{"compound": "Cu3AgSb4", "space_group": "Cm, no. 8", "method": "GGA-PBEsol", "formation energy from the elements [eV/atom]": 0.10}
{"compound": "BaRu2O6", "space_group": "P-31m, no. 162", "method": "GGA-PBEsol", "bulk modulus B_0 [GPa]": 97}
{"compound": "Cs3TeO3F3", "space_group": "R3, no. 146", "system": "F-site Cl, 1 in every 9 substituted", "method": "r²SCAN", "energy of substitution [eV]": 2.05}
{"compound": "SrY2Ni4Ga2(110) surface", "space_group": "C2/m, no. 12", "system": "d_slab = 7.6 Å", "method": "vdW-DF2", "density of states N(E) averaged over approximately E_F ± 0.2 eV [states/eV per atom]": 0.821}
{"compound": "antiperovskite Ba3SnO", "space_group": "Pm-3m", "observed": "a = 5.448 Å (antiperovskite)", "method": "GGA-PBEsol", "unit-cell parameter a [Å]": 5.417, "density [g/cc]": 5.711, "mean nearest-neighbor separation [Å]": 2.933, "average distance d_avg from Sn to the 12 nearest atoms [Å]": 3.830}
{"compound": "OsAl(110) surface", "space_group": "Pm-3m, no. 221", "system": "d_slab = 12.7 Å", "method": "r²SCAN", "mean nearest-neighbor separation [Å]": 2.581, "distance between the top and bottom atomic planes of the slab [Å]": 10.64, "minimum atomic pair distance r_min [Å]": 2.567}
{"compound": "palmierite-type Ba3Nb2O8", "system": "O-site Si (2-fold site), 1 in every 32 substituted", "method": "r2SCAN+D3(BJ)-ATM", "energy of substitution [eV]": 8.24}
{"compound": "V3C2", "space_group": "R-3c, no. 167", "method": "PET-OMat-S (machine-learned potential)", "G_Hill [GPa]": 127.2, "VRH Young's modulus [GPa]": 326.0, "C11 [GPa]": 402.3, "C12 [GPa]": 161.4, "C13 [GPa]": 176.4, "C33 [GPa]": 408.6}
{"compound": "In7P2As2Sb3", "space_group": "I-4m2, no. 119", "system": "neutral As self-interstitial, relative to the pure elements, supercell of 28 atoms", "method": "TM", "remark": "doubtful: it includes the strain energy of another functional's geometry", "formation enthalpy [eV]": 1.73}
{"compound": "alpha-Y2NCl3", "system": "Cl-site Br (3-fold site), 1 in every 12 substituted", "method": "HSE", "theoretical maximum gap around the Fermi energy [eV]": 4.838, "theoretical HOMO-LUMO gap [eV]": 4.838}
{"compound": "Nb4WC2N3", "space_group": "P3m1, no. 156", "system": "C-site F (site 1 of 2), 1 in every 8 substituted", "method": "HSE03", "density of states N(E) averaged over approximately E_F ± 0.4 eV [states/eV per atom]": 0.217}
{"compound": "LaRu2AlO6", "space_group": "Pmn21, no. 31", "system": "La-site Ba, 1 in every 4 substituted", "method": "WC", "density of states N(E) averaged over approximately E_F ± 0.4 eV [states/eV per atom]": 0.634}